First-principles data

Crystal & Space group & Theory & Remark & Total energy with respect to the Pm$\bar{3}$m structure [meV/atom] \\
\hline
yttrium orthoaluminate & #167 & DFT-PBEsol & doubtful: it includes the strain energy of another functional's geometry & -103.1 \\